Calculated properties

When V4C2AsSe [P-6m2, hexagonal] is calculated with hybrid DFT (HSE06), the electronic density of states near the Fermi level (within about 0.2 eV) is 0.465 states/eV per atom.

When PtAg2Cu [Cmmm, orthorhombic] (keeping the PtPd2Cu lattice) is calculated with hybrid DFT (HSE06), the electronic density of states near the Fermi level (within about 0.2 eV) is 0.259 states/eV per atom and the Fermi-surface average of vF is 9.753 10⁵ m/s.

We ran BEEF-vdW on Ti6ZnSn [Pm-3, cubic] (keeping the Ti6ZnGa lattice) and found that its electronic density of states near the Fermi level (within about 0.2 eV) is 1.203 states/eV per atom.

When Mg4LaCd [P4/mmm, tetragonal] is calculated with AM05 (remark: doubtful), the electronic density of states near the Fermi level (within about 0.2 eV) is 0.495 states/eV per atom.

When Hf2SSe2Te [P3m1, trigonal] (-0.75% strain applied along the [11-20] axis) is calculated with r2SCAN+rVV10, the electronic density of states near the Fermi level (within about 0.2 eV) is 0.181 states/eV per atom.

When Cs2VI3F [Immm, orthorhombic] is calculated with DFT (PBEsol), the electronic density of states near the Fermi level (within about 0.2 eV) is 0.408 states/eV per atom, the spin polarization near the Fermi level is 100 % and the maximum site-projected spin moment is 2.325 Bohr magnetons.

When SrPtZnAl2 [I4mm, tetragonal] is calculated with SCAN, the electronic density of states near the Fermi level (within about 0.2 eV) is 0.504 states/eV per atom.

When Nb2S [P4/nmm, tetragonal] is calculated with rev-vdW-DF2, the electronic density of states near the Fermi level (within about 0.2 eV) is 0.666 states/eV per atom.

When Ca3AlN3 [P4/mmm, tetragonal] (+1% strain applied along the [001] axis) is calculated with DFT (r2SCAN), the electronic density of states near the Fermi level (within about 0.2 eV) is 0.250 states/eV per atom, the strain-induced change in total energy is 0.634 meV per atom and the uniaxial stress σ (positive in tension) is 1.216 GPa.

When Mo2CuC [P63/mmc] (on the lattice of Nb2CuC) is calculated with DFT (PBEsol), the electronic density of states near the Fermi level (within about 0.2 eV) is 0.567 states/eV per atom.

We ran BEEF-vdW on Ni2AgSb [Fm-3m] (on the lattice of Ni2CuSb) and found that its electronic density of states near the Fermi level (within about 0.2 eV) is 0.495 states/eV per atom, its Fermi-surface average of vF is 6.422 10⁵ m/s and its maximum site-projected spin moment is 0.000 Bohr magnetons.

When YHfAl6 [P-6m2, hexagonal] is calculated with DFT (LDA), the electronic density of states near the Fermi level (within about 0.2 eV) is 0.298 states/eV per atom.

We ran MS-PBEl on TaTiSi2C4 [P3m1, trigonal] and found that its electronic density of states near the Fermi level (within about 0.2 eV) is 0.280 states/eV per atom.

We ran DFT (PBEsol) on HfTi2Ga3 [P-3m1, trigonal] and found that its electronic density of states near the Fermi level (within about 0.2 eV) is 0.901 states/eV per atom, its Voigt–Reuss–Hill shear modulus is 26.63 GPa, its VRH-averaged elastic modulus E is 74.26 GPa, its elastic stiffness coefficient c11 is 166.0 GPa, its elastic stiffness coefficient c12 is 129.7 GPa and its elastic stiffness coefficient c13 is 49.69 GPa.

We ran DFT (r2SCAN) on BaCaPdCd [R3m] and found that its electronic density of states near the Fermi level (within about 0.2 eV) is 0.647 states/eV per atom and its Fermi-surface average of vF is 3.878 10⁵ m/s.

We ran DFT (PBEsol) on RuRh2Pt [I-4m2, tetragonal] (+1.5% strain applied along the [001] axis) and found that its electronic density of states near the Fermi level (within about 0.2 eV) is 1.179 states/eV per atom, its Fermi-surface average of vF is 4.504 10⁵ m/s, its strain-induced change in total energy is 3.216 meV per atom and its uniaxial stress σ (positive in tension) is 5.073 GPa.

We ran hybrid DFT (HSE06) on NiPtAl2 [Fm-3m, cubic] and found that its electronic density of states near the Fermi level (within about 0.2 eV) is 0.292 states/eV per atom, its Fermi-surface average of vF is 10.50 10⁵ m/s, its Voigt–Reuss–Hill shear modulus is 50.52 GPa, its VRH-averaged elastic modulus E is 139.0 GPa, its elastic stiffness coefficient c11 is 210.0 GPa and its elastic stiffness coefficient c12 is 175.5 GPa.

When TiNiGe [P-6m2, hexagonal] (keeping the TiIrGe lattice) is calculated with hybrid DFT (HSE06), the electronic density of states near the Fermi level (within about 0.2 eV) is 0.262 states/eV per atom and the spin polarization near the Fermi level is -2.02 %.

When La3FeBi [R3m, rhombohedral] (ε_biax = +2% in the (0001) plane) is calculated with vdW-DF3-opt1, the electronic density of states near the Fermi level (within about 0.2 eV) is 0.880 states/eV per atom, the strain-induced change in total energy is 7.461 meV per atom and the mean in-plane stress σ∥ (positive = tensile) is 2.095 GPa.

When SrMgZnGa2 [I-4m2, tetragonal] (at 2 GPa) is calculated with HISS, the electronic density of states near the Fermi level (within about 0.2 eV) is 0.363 states/eV per atom.

We ran DFT (PBEsol) on Hf4IrAu [P4/mmm] (+3% uniaxial strain along [001], other dimensions held) and found that its electronic density of states near the Fermi level (within about 0.2 eV) is 0.534 states/eV per atom, its strain-induced change in total energy is 10.32 meV per atom and its uniaxial stress σ (positive in tension) is 5.596 GPa.

We ran DFT (PBEsol) on Mn2Al2Ge [P-3m1] and found that its electronic density of states near the Fermi level (within about 0.2 eV) is 0.625 states/eV per atom, its spin polarization near the Fermi level is 18.99 %, its Voigt–Reuss–Hill shear modulus is 66.13 GPa, its VRH-averaged elastic modulus E is 169.3 GPa, its elastic stiffness coefficient c11 is 230.8 GPa and its elastic stiffness coefficient c12 is 133.2 GPa.

We ran BLYP+SOC on L12 TiCo3 [Pm-3m, cubic] (ε_biax = -2.4% in the (110) plane) (remark: doubtful: the cells may be in different spin or electronic states, so their differences needn't come from the stated change) and found that its electronic density of states near the Fermi level (within about 0.2 eV) is 1.360 states/eV per atom.

When Ti6TeSe3 [Amm2, orthorhombic] is calculated with rev-vdW-DF2, the electronic density of states near the Fermi level (within about 0.2 eV) is 0.531 states/eV per atom.

We ran DFT (PBEsol) on W5Ru3 [P-4m2] (remark: doubtful) and found that its electronic density of states near the Fermi level (within about 0.2 eV) is 0.918 states/eV per atom.

We ran DFT (PBEsol) on AlRh [I41/amd, tetragonal] (keeping the AlCu lattice) and found that its electronic density of states near the Fermi level (within about 0.2 eV) is 0.712 states/eV per atom, its Fermi-surface average of vF is 4.124 10⁵ m/s, its unscreened plasma energy averaged over polarisation directions is 5.618 eV, its basal-plane Drude plasma energy ħω_p is 5.574 eV, its free-carrier plasma energy in the c direction is 5.704 eV and its orientationally averaged ρλ figure of merit is 8.344 10⁻¹⁶ Ω m².

When MnMoF6 [R-3, rhombohedral] is calculated with r2SCAN+rVV10, the electronic density of states near the Fermi level (within about 0.2 eV) is 0.617 states/eV per atom, the spin polarization near the Fermi level is 100 % and the maximum site-projected spin moment is 4.262 Bohr magnetons.

When LaIrZn [P-6m2, hexagonal] (+1.6% strain applied along the [1-100] axis) is calculated with DFT (LDA), the electronic density of states near the Fermi level (within about 0.2 eV) is 0.463 states/eV per atom, the Fermi-surface average of vF is 4.192 10⁵ m/s, the strain-induced change in total energy is 0.129 meV per atom and the uniaxial stress σ (positive in tension) is -0.069 GPa.

We ran LDA (VWN) on cubic BaMoO3 (+0.5% strain applied along the [001] axis) and found that its electronic density of states near the Fermi level (within about 0.2 eV) is 0.380 states/eV per atom.

We ran optPBE-vdW on GeSe2 [P63mc, hexagonal] ((0001) plane strained biaxially by -4.5%, remaining dimensions unchanged) and found that its electronic density of states near the Fermi level (within about 0.2 eV) is 0.340 states/eV per atom, its strain-induced change in total energy is 48.47 meV per atom and its mean in-plane stress σ∥ (positive = tensile) is -7.771 GPa.

When AuCu7 [Fm-3m, cubic] is calculated with DFT (PBEsol), the electronic density of states near the Fermi level (within about 0.2 eV) is 0.305 states/eV per atom, the Voigt–Reuss–Hill shear modulus is 58.02 GPa, the VRH-averaged elastic modulus E is 156.2 GPa, the elastic stiffness coefficient c11 is 211.1 GPa, the elastic stiffness coefficient c12 is 147.4 GPa and the elastic stiffness coefficient c44 is 86.62 GPa.

We ran DFT (LDA) on RhAl7 [P4/mmm, tetragonal] and found that its electronic density of states near the Fermi level (within about 0.2 eV) is 0.330 states/eV per atom.